Task: estimate the ωB97M-V//ωB97X-D3(BJ) result for the gas-phase dissociative ionization e⁻ + SeCl(NEt2) → Se(NEt2)⁺ + Cl + 2 e⁻ (remark: not checked against measurements).
Answer: thermochemical threshold energy at 0 K 10.06 eV

Task: estimate the HSE06 ΔSCF on r²SCAN+rVV10 geometries result for a C atom (bonded to 3 F and C; C-F 1.33 to 1.37 Å, C-C 1.53 Å) of intact adsorbed hexafluoroacetylacetone (enol) on clean (100) surface of MgO (coverage 0.71 per nm²) (remark: its lab check passed, but had no case like this; at best metastable, as a reacted form is lower; a bond of the surface opens; less sure, as electrons probably drifted into a level that the hole pulls down).
Answer: core-level C 1s binding energy (from the vacuum level of the adsorbate-free surface, calibrated to one measured line) 296.81 eV

Q: What does HSE06 on r²SCAN geometries give for a Zn atom (bonded to 4 O at 1.94 to 2.00 Å) in amorphous In-Ga-Zn oxide (In:Ga:Zn = 1:3:2) (defect-free, quenched sample 8) (remark: such values missed their lab check; a learned potential made the glass; the sign means little, as η is near 1)?
A: The quadrupole coupling C_Q of ⁶⁷Zn is 7.0 MHz.

Task: estimate the rev-vdW-DF2 result for Rh(hfac) adsorbed on Rh(100) (hfac: hexafluoroacetylacetonate) (remark: a bond is so stretched that an adsorbate may be little more than its pieces).
Answer: net Bader charge on the adsorbate -0.94 e, work function change on adsorption (one adsorbate per 1.82 nm²) 0.13 eV and highest harmonic wavenumber of the adsorbate 3078 cm-1